Ge(100)-2×1 surface saturated with H–Ge–Ge–OH dimers, all oriented the same way within a row, Hf atom (in Cl3Hf; bonded to 3 Cl, and to 2 O of the surface) of reacted HfCl4 (split into Cl3HHfO (with OH from the slab, on O) and Cl (on Ge)), areal coverage of 0.78 per square nanometer / r2SCAN+rVV10 (remark: other products may be lower) / smallest bond length d(Hf–Cl) 2.35 Å / maximum bond distance r_max(Hf–Cl) 2.42 Å / min. Hf-O bond length (to surface) 1.91 Å / maximum Hf–O bond distance to the substrate 2.23 Å / height above the topmost non-hydrogen atom of the adsorbate-free surface 1.2 Å
hydroxylated (-111) face of monoclinic-phase ZrO2 bearing 4.5 bridging OH groups per square nanometer, Hf atom (in Cl2Hf; bonded to 2 Cl, and to 4 O of the surface) of the adsorbed product of the step O-H* + O-HfCl3* → (O)2HfCl2* + HCl (earlier: HfCl4 binds at O-H and loses Cl as HCl), areal coverage of 0.75 per square nanometer / r2SCAN+rVV10 (remark: the product may have lower forms) / smallest bond length d(Hf–Cl) 2.36 Å / maximum bond distance r_max(Hf–Cl) 2.51 Å / min. Hf-O bond length (to surface) 1.98 Å / maximum Hf–O bond distance to the substrate 2.31 Å / height above the topmost non-hydrogen atom of the adsorbate-free surface 1.0 Å